(11-20) hexagonal SnAuU surface [P63/mmc, no. 194], 7.5 Å thick / DFT (PBEsol) / work function: 3.94 eV
SrPdF6 [R-3m], (11-20) surface, 3.6 Å film / HISS / electron affinity: 5.42 eV
(010) monoclinic Y4N2S2Se surface [C2/m, no. 12], 7.6 Å thick / HISS / calculated smallest direct gap: 2.977 eV
Ba2AuInO4 [P4/mmm], Cd substituting for In, 1 in 4 / HISS / calculated gap between filled and empty levels: 0.000 eV
orthorhombic MoNb3CN2 [Immm, no. 71] / HSE06 hybrid DFT / calculated band gap: 0.00 eV
La2AuAl6Ge4 [R-3m], (10-11) surface, 7.3 Å film / r2SCAN meta-GGA / work function: 3.46 eV
tetragonal PtFe2Ta [I-4m2, no. 119] / r2SCAN meta-GGA / density of states within about 0.4 eV of the Fermi level: 0.613 states/eV per atom / spin polarisation near the Fermi level: -50.74 % / largest spin moment on one atom: 2.583 μB
tetragonal GaSrSi [I41md, no. 109], substitutional Na on the Sr site, sublattice concentration 1/10 / r2SCAN meta-GGA / density of states within about 0.4 eV of the Fermi level: 0.401 states/eV per atom
(11-20) trigonal ZnAuLaAs2 surface [P3m1, no. 156], 4.3 Å thick / DFT (PBEsol) / calculated band gap: 1.05 eV
Ti3HfCN3 [Pm-3m] / HSE06 hybrid DFT / density of states within about 0.4 eV of the Fermi level: 0.310 states/eV per atom
monoclinic HfCu2Tl2Se4 [C2/m, no. 12], neutral Se monovacancy (4-fold site), calculated in a cell of 27 atoms / r2SCAN+rVV10 / calculated widest gap near the Fermi level: 0.851 eV / calculated gap between filled and empty levels: 0.851 eV
(001) orthorhombic Zn5Au6Mg surface [Immm, no. 71], 6.6 Å thick / r2SCAN+SOC / density of states within about 0.2 eV of the Fermi level: 0.391 states/eV per atom